| crystal | symmetry | system | method | frequency of the lowest Γ-point optical mode (negative values denote imaginary frequencies) [cm^-1] |
|---|---|---|---|---|
| RuAl2 | I4/mmm, tetragonal | ε_biax = +1% in the (001) plane | MACE-MPA-0 (machine-learned potential) | 223.2 |
| ordered In0.5Ga0.5P0.5Sb0.5 | R3m, rhombohedral | ε_biax = +0.75% in the (0001) plane | MACE-MPA-0 (machine-learned potential) | 47.64 |